First-principles data

According to r2SCAN meta-GGA, V_W⁰ in Nb6 Rh1 W1 [Pm-3] (32-atom cell) has an average outward movement of the atoms coordinating the defect site of 0.031 Å and a maximum atomic displacement in the host lattice of 0.038 Å.
According to HSE06 hybrid DFT, the (110) surface of Fe2NiGa [F-43m] (8.0 Å film) has a net spin moment of 1.58 μB per atom.
At the r2SCAN+rVV10 level, Cu2 Hf1 Se2 Te1 [C2/m] shows a calculated Eg^dir of 0.733 eV.
According to r2SCAN+rVV10, a vanadium atom occupying a Nb lattice site in Cl9 Cs5 Nb2 S4 [Immm] (1 in 4) has an energy of substitution of 1.38 eV.
According to BLYP, the (010) surface of LaNi2Zn5 [Immm] (3.6 Å film) has a vacuum work function of 2.51 eV.
At the DFT-LDA level, N6 Sc1 Zr5 [C2/m] shows a near-Fermi-level density of states (DOS, window half-width ≈ 0.4 eV) of 0.306 states/eV per atom.
At the r2SCAN meta-GGA level, Hf3 Pd8 Pt4 Zr1 [I4/mmm] shows a volume per atom of 15.9 A^3/atom.
At the HSE06 hybrid DFT level, Au_Ag (13-fold site) in Ag4 Ba1 Mg2 Zn1 [R-3m] (1 in 16) shows an energy of substitution of -0.65 eV.
At the PET-OMat-S (machine-learned potential) level, Hf substituting for Eu in EuAg5 [P6/mmm] (1 in 6) shows an energy of substitution of 2.50 eV.
At the PET-MAD-S 1.6 (machine-learned potential) level, a (001)-oriented surface of Pd2 Te1 [I4/mmm] (4.1 Å film) shows a specific surface energy of 1.25 J m-2.
According to optB88-vdW, Ge2 La1 Ni1 Zn1 [I-4m2] has a near-Fermi-level density of states (DOS, window half-width ≈ 0.4 eV) of 0.320 states/eV per atom.
At the HSEsol level, Co1 Ir3 Zr4 [Pm] shows a calculated E_gap of 0.00 eV.
At the r2SCAN+rVV10 level, a (110)-oriented surface of Co4 Ru1 Zr5 [P4/mmm] (9.0 Å film) shows a near-Fermi-level density of states (DOS, window half-width ≈ 0.2 eV) of 0.658 states/eV per atom, a spin polarisation in the vicinity of the Fermi level of 9.58 % and a largest local magnetic moment (spin contribution) of 1.468 Bohr magnetons.
According to HISS, a (100)-oriented surface of Cr1 Li2 Na1 O4 [I-42m] (12.5 Å film) (remark: doubtful: this k-mesh is coarse for a metal) has an ionisation energy of 7.40 eV.
At the LDA+U level, Ce1 Li3 Sb2 [P-3m1] shows a largest local magnetic moment (spin contribution) of 1.001 Bohr magnetons.
At the HSE06 hybrid DFT level, the (010) surface of Ba2SrAl2As4 [C2/m] (6.2 Å film) shows a calculated E_gap of 0.64 eV.
At the r2SCAN meta-GGA level, a (110)-oriented surface of Au2 La3 Si4 [C2/m] (7.9 Å film) shows a near-Fermi-level density of states (DOS, window half-width ≈ 0.2 eV) of 0.329 states/eV per atom.
According to r2SCAN meta-GGA, a (100)-oriented surface of beta-YF3-type gadolinium fluoride (9.8 Å film) has a specific surface energy of 1.10 J m-2.
According to PBEsol+D3(BJ), S_Se (6-fold site) in Sb2 Se2 Te1 [R3m] (1 in 14) has a calculated width of the largest electronic gap close to EF of 0.497 eV and a calculated electronic gap between occupied and empty levels of 0.497 eV.
According to HSE06 hybrid DFT, Zr_Si⁰ (next to 6 Sc and 3 Zr) in Sc1 Si1 Zr1 [P-62m] (27-atom cell, from the pure elements) (remark: doubtful: it includes the strain energy of another functional's geometry) has an energy of formation of 3.77 eV.
According to GAM, V_Se⁰ (site 2 of 5) in Cd6 Pb2 Se5 Te3 [P1] (32-atom cell) has a calculated width of the largest electronic gap close to EF of 1.145 eV and a calculated electronic gap between occupied and empty levels of 1.145 eV.
At the HISS level, a (101)-oriented surface of calcium tungstate [I4₁/a] (4.7 Å film) shows a calculated Eg^dir of 7.414 eV.
At the DFT (PBEsol) level, CrFeSi [F-43m] shows a minimum optical phonon frequency ω_min at the Γ point (imaginary modes negative) of 274.4 cm^-1.
At the DFT (PBEsol) level, a (001) film of CdHfF6 (about 8 Å thick, with Br for the outermost F) shows an average nearest-neighbor distance of 2.104 Å, a geometric thickness (center to center of the outermost atoms) of 9.635 Å and a nearest-neighbor distance between a substituted site and the rest of the film of 2.501 Å.
At the DFT-LDA level, a (110)-oriented surface of Pd2 Sr1 Zr1 [P4/mmm] (7.2 Å film) (remark: doubtful: it includes the strain energy of another functional's geometry) shows a specific surface energy of 1.19 J m-2.
At the optB86b-vdW level, Co1 Fe1 Si1 [Pnma] shows a near-Fermi-level density of states (DOS, window half-width ≈ 0.4 eV) of 1.021 states/eV per atom, a spin polarisation in the vicinity of the Fermi level of -40.41 % and a largest local magnetic moment (spin contribution) of 1.933 Bohr magnetons.
At the HSE06 hybrid DFT level, a (101)-oriented surface of B2 Ba1 Co2 [I4/mmm] (13.7 Å film) shows a vacuum work function of 3.62 eV.
According to HSE06 hybrid DFT, Bi_As in zincblende aluminum arsenide (6.25% Bi) has a unit-cell parameter a of 5.721 Å, a ⟨d⟩ from the doped site to its 4 NNs of 2.659 Å and a volumetric strain based on volume per atom of 2.077 %.
At the DFT (PBEsol) level, Pd2Sn2Te5Se3 [P1] shows a volume per atom of 26.2 A^3/atom.
According to r2SCAN+SOC, a (111)-oriented surface of copper germanide [Pm-3m] (14.8 Å film) has a vacuum work function of 4.78 eV. Experimentally, Cu3Ge (Pmmn) has a work function of 4.47 eV (epitaxial film on sapphire, average value, Kelvin probe force microscopy).
At the AM05 level, a (11-20)-oriented surface of N2 Nb1 Sc1 [P6₃/mmc] (6.1 Å film) shows a calculated E_gap of 0.00 eV.
According to HISS, Ge4SSeTe2 [R3m] has a calculated width of the largest electronic gap close to EF of 0.615 eV and a calculated electronic gap between occupied and empty levels of 0.615 eV.